Computed values

ωB97M-V//ωB97X-D3(BJ) (ωB97X-V for some structures) predicts that Ru(C₆H₆) + SiH₂Cl₂ → RuH(SiHCl₂)(C₆H₆) (gas phase, oxidative addition) (remark: this method missed its lab check on transition metals' reaction enthalpies) has a 298 K reaction enthalpy of -239.9 kJ/mol, a free enthalpy of reaction Δ_rG at 100 °C and 1 bar of -175.7 kJ/mol, a free enthalpy of reaction Δ_rG at 200 °C and 1 bar of -157.7 kJ/mol, a free enthalpy of reaction Δ_rG at 300 °C and 1 bar of -139.9 kJ/mol and a free enthalpy of reaction Δ_rG at 400 °C and 1 bar of -122.1 kJ/mol.
HSE06 gives V_O–H complex near the a-HfO₂/a-InGa₃Zn₂O₈ interface (in the amorphous HfO₂, 2.0 Å away from interface 1) (remark: one site in one model) a net spin magnetic moment in charge state +1 of 0.00 μ_B, a nearest-neighbour distance of the H atom (H–Hf), q = +1 of 2.106 Å and an IAO charge of the H atom, charge state +1 of -0.31 e.
LAK on r2SCAN geometries gives an In atom (bonded to 5 O; 2.81 Å from the defect) at an O vacancy holding one H (charge -1; as H on metal; the missing O was bonded to 3 In and 1 Ga; nearest metals Zn at 1.4 Å, In at 1.8 Å, In at 2.3 Å, Ga at 3.0 Å and Ga at 3.5 Å) in amorphous InGaZnO4 of low density (5.53 g/cm³) (remark: such values missed their lab check, which had only other elements; a learned potential made the glass; metals trap two of the electrons, and in HSE06 such forms are almost never as stable as charge +1; includes a lasting rearrangement of the glass; the sign means little, as η is near 1) a C_Q (e²qQ/h) of ¹¹⁵In of -194 MHz.
HSE06 predicts that the peroxide state of self-trapped holes (charge +2) in amorphous In-Ga oxide with cation ratio In:Ga = 3:1 (within a few Å of an O site at E_V, initial d(O–In) = 2.03, 2.05, 2.21 Å) (remark: a learned potential made the glass; not checked against measurements, and a related check on crystals missed; one site in one model) has a (2+/0) defect level below the bottom of the conduction band of 1.18 eV and a (2+/0) defect level above the top of the valence band of 1.08 eV.
transition-state theory on r2SCAN+rVV10 predicts that the reaction [C2H5O]* + Ru(EtCp)2 → EtCp* + [C2H5O]Ru(EtCp) (Ru(EtCp)2 = bis(ethylcyclopentadienyl)ruthenium) at a full inhibitor layer of ethanol (bound by EtOH + OH* → C2H5O* + H2O; 4.1 per nm²), less one molecule per cell, on amorphous TiO₂ with 4.1 OH per 100 Å² of surface (at a gas pressure of 10 Pa, in a 1.46 nm² simulation cell) (remark: not checked against measurements; from a constrained structure, not a true saddle; one patch of a glass that a learned potential made; the constraint may raise the top; the products lie above the transition state; the separated products may be too high; with estimated vibrations) has a log10 of the site-normalised net rate (s⁻¹) at 150 °C, parallel reactions not considered of -26.0, a log10 of the site-normalised net rate (s⁻¹) at 250 °C, parallel reactions not considered of -20.5 and a log10 of the site-normalised net rate (s⁻¹) at 350 °C, parallel reactions not considered of -17.2.
r2SCAN + Boltzmann transport with a constant mean free path gives epsilon-TiH2 (I4/mmm) (r2SCAN structure) (remark: this method missed its lab check; the bands' parts of the mean Hall coefficient nearly cancel, so unequal scattering could change even its sign) an apparent charge-carrier density from the modulus of the mean Hall constant at 295 K of 2.29 ×10²² cm⁻³ and a 295 K Hall mobility per nm of MFP of 1.77 cm2/V·s.
ωB97M-V/SMD//B3LYP-D4 predicts that OH⁻ attack in aqueous solution that breaks the Si–Si bond of SiH₂-Si on a (100)-type edge of a ten-atom silicon cage passivated with hydrogen (3 extra explicit H2O, [etchant] = 1 M, associative pathway) (remark: this method missed its lab check) has a ΔG_PC relative to isolated reactants (T = 25 °C) of -54.0 kJ/mol.
harmonic transition-state theory on RPBE//rev-vdW-DF2 gives the reaction Ru(CH3C(CH2)CH3)F4* → RuF4* + CH3C(CH2)CH3* on Al-terminated RuAl(100) (remark: only an estimate, as no saddle converged) a log10 of the forward rate constant in s⁻¹ at 200 °C of 7.1, a log10 of the forward rate constant in s⁻¹ at 300 °C of 8.4, a log10 of the forward rate constant in s⁻¹ at 400 °C of 9.2 and a log10 of the reverse reaction rate per site in s⁻¹ at unit coverages and 300 °C of 11.7.
r2SCAN with a full core hole gives an O atom (neighbours Ga at 1.83 Å (which has 4 O), Zn at 2.05 Å (4 O), Zn at 2.20 Å (4 O), In at 2.24 Å (5 O); 3.28 Å from the defect) at an O vacancy (charge +2; the missing O was bonded to 1 Ga and 3 Zn; nearest metals Zn at 2.1 Å, Zn at 2.4 Å, Ga at 2.5 Å, Ga at 2.9 Å and Zn at 3.2 Å) in amorphous phase of In-Ga-Zn-O with 1:3:6 cation stoichiometry (1 eV line broadening, absolute energy scale set by the measured peak of ZnO) (remark: not checked against measurements; a learned potential made the glass; the structure isn't a minimum in HSE06; includes a lasting rearrangement of the glass) a peak absorption cross section at the oxygen K edge (1st peak out of 2) of 0.98 Mb and an O K-edge XAS peak cross-section (peak 2 of 2) of 0.93 Mb.
ωB97M(2)//PBE0-D3(BJ) predicts that the gas-phase reaction GeCl3(NHiPr) → GeCl3(NH2) + propene (remark: not checked against measurements) has a ΔH_298K for the reaction of 74.8 kJ/mol.
RPBE//rev-vdW-DF2 gives the reaction Mo(N(CH3)2)4(g) + Si2H6(g) → MoSi2(s) + 4 CH3NCH2(g) + 5 H2(g) (remark: this method missed its lab check, putting depositions too far uphill) a ΔE_el for the reaction of 0.82 eV, a free energy of reaction, ΔG_r, at 200 °C and a partial pressure of 1 bar for each gas of -4.30 eV, a free energy of reaction, ΔG_r, at 300 °C and a partial pressure of 1 bar for each gas of -5.21 eV and a free energy of reaction, ΔG_r, at 400 °C and a partial pressure of 1 bar for each gas of -6.12 eV.
ωB97M-V//PBE0-D3(BJ) gives gaseous Pb(NEt2)2 a spin multiplicity of the lowest-energy spin state of 1.
ωB97M-V//ωB97X-D3(BJ) gives gaseous Ru(cyclo[C(CHCH3)CHCHCHCHCH])(chd) (chd: 1,3-cyclohexadiene) a 2S + 1 of the lowest-energy spin state of 2.
r2SCAN+rVV10 predicts that the reaction SiH2Cl2(g) → SiH2Cl* + Cl* (dissociative adsorption; SiH2Cl goes to the Ge atom and Cl to the Si atom) at the two atoms of one dimer (bare Si and bare Ge) on pseudomorphic Si₀.₇₅Ge₀.₂₅(001)-2×1 on the Si lattice (−1.0% strain), with co-adsorbed H on sites surrounding the reaction site (2.36 nm² supercell) (remark: not checked against measurements; one random arrangement of the alloy) has an adsorption energy before reaction (negative if bound) of -0.41 eV and an overall reaction energy, from the separated reactants to the product of -2.13 eV.
rev-vdW-DF2 on r2SCAN+rVV10 geometries predicts that one triplet O2 molecule in BPSG oxide with atomic ratios B/Si = 3/14 and P/Si = 2/14 (simulation cell Si₂₈B₆P₄O₇₅) (remark: not checked against measurements; the glass is a bond-switching model; the search can miss sites where the gas takes an electron or reacts) has a permeation energy barrier ΔE_perm (top of the easiest pathway through the glass, with the free gas as zero), median value for 5 cells of 0.61 eV and a migration barrier from the lowest-energy site to the highest saddle point on the most favorable path through the glass, median across 5 simulation cells of 0.81 eV.
r2SCAN+rVV10 predicts that the reaction Y(HCOO)* + 2 F* → Y vacancy + YF2(HCOO)(g) at a top Y atom (originally bonded to 3 O and 3 F) on fluorinated (111) facet of bixbyite Y₂O₃ carrying 3.1 F per square nanometre (1.94 nm² supercell) (remark: not checked against measurements; a state may be metastable) has an etch product desorption energy of 8.16 eV.